Cd4Zn3S5Te2 (R3m, no. 160), (0001) biaxial strain, ε = +1%; r²SCAN+rVV10; strain-induced change in total energy: 1.451 meV per atom; direction-averaged in-plane stress σip (positive for tension): 0.934 GPa
MgCd3SeTe2S (Pm); DFT (r2SCAN); formation energy per atom: -0.8 eV atom⁻¹
LaIn2BiTeS3 (Pm, no. 6); r²SCAN+SOC; alloy formation enthalpy from the P2/m parent compounds LaIn2BiTe4 and LaIn2BiS4: -20.88 meV per atom
Cs2Na2Mg4As3P (I4mm, no. 107); DFT (PBEsol) (remark: doubtful); static dielectric constant ε0: 14
Nb6W (C2/m, no. 12); optB86b-vdW; N(E) within ~0.2 eV of EF: 1.267 states/eV per atom
Fe5Rh (C2/m, no. 12); DFT (PBEsol); bulk modulus K: 192 GPa
NaNO3 (R32); DFT (PBEsol); theoretical bandgap energy: 2.9 eV
Re6AlGe (Pm-3, no. 200); DFT (LDA) (remark: doubtful: it includes the strain energy of another functional's geometry); formation energy per atom: 0.3 eV atom⁻¹
MgZr2Zn (P4mm, no. 99); MACE-MPA-0 (machine-learned potential); Voigt–Reuss–Hill shear modulus: 34.39 GPa; modulus of elasticity (Hill average): 87.95 GPa; elastic stiffness coefficient c11: 119.0 GPa; elastic stiffness coefficient c12: 31.47 GPa; elastic stiffness coefficient c13: 52.22 GPa; elastic stiffness coefficient c33: 87.46 GPa
BaPtF6 (R-3m); optPBE-vdW; formation energy per atom: -2.6 eV atom⁻¹
Co2GaGe2 (P-3m1, no. 164); HSEsol; N(E) within ~0.2 eV of EF: 0.226 states/eV per atom
MgPd2Ag (P4/mmm, no. 123); HSE12s; theoretical bandgap energy: 0.0 eV